Computed values

We ran HSE06 hybrid DFT on aluminum on a lattice site paired with interstitial carbon in carbon (#227) (charge 0, spin 1/2, about C1 symmetry, nucleus: C with 4 C at 1.48 to 1.60 Å, 2.16 Å from the atom with the most spin) and found that its smallest-magnitude principal component of the carbon-13 HFC tensor is 50.0 MHz, its ¹³C hyperfine tensor eigenvalue with the second-largest absolute value is 51.8 MHz, its largest-magnitude principal component of the carbon-13 HFC tensor is 68.2 MHz and its core contribution to A_iso(¹³C) is -4.19 MHz. When a rhodium atom occupying a silicon lattice site in 4H-silicon carbide (4H polytype, charge 0, spin 1/2, on the hexagonal site of Si, about Cs symmetry, nucleus: C with 3 Si at 1.86 to 1.89 Å and 1 Rh at 1.98 Å, 1.98 Å from the atom with the most spin) is calculated with HSE06 hybrid DFT, the smallest-magnitude principal component of the carbon-13 HFC tensor is -4.32 MHz, the ¹³C hyperfine tensor eigenvalue with the second-largest absolute value is -5.38 MHz, the largest-magnitude principal component of the carbon-13 HFC tensor is 12.7 MHz and the core contribution to A_iso(¹³C) is -4.89 MHz.